Calculated properties

At the r²SCAN level, a-In-Ga-Zn-O (In:Ga:Zn = 4:1:1) containing an H_i defect (remark: a learned potential made the glass; not checked against measurements; the RPA puts such levels lower in energy) shows a standard deviation over sites of the (+1/-1) transition level (only hydride configurations counted for charge -1) of 0.17 eV. According to HISS, an O vacancy holding one H in amorphous In-Hf oxide (In:Hf = 5:1) (remark: a learned potential made the glass; not checked against measurements; leaves out sites that trap nothing; some of its traps are shallow in r2SCAN, and may ionise in a larger cell) has a σ[ε(+1/-1)], site-to-site of 0.25 eV and a standard deviation over sites of the transition level ε(+1/-1), including any exothermic hop at each charge of 0.36 eV. According to DD-PBE0, interstitial hydrogen in amorphous indium tin oxide (In:Sn = 9:1) (remark: a learned potential made the glass; not checked against measurements) has a standard deviation over sites of the (+1/-1) transition level (only hydride configurations counted for charge -1) of 0.18 eV. According to DD-PBE0, N_O in amorphous Ga-Zn oxide (Ga:Zn = 5:1) (remark: a learned potential made the glass; not checked against measurements, and a related check on crystals missed) has a σ[ε(+1/-1)], site-to-site of 0.28 eV and a site-to-site standard deviation of the charge transition level ε(+1/-1) relative to the VBM of 0.30 eV.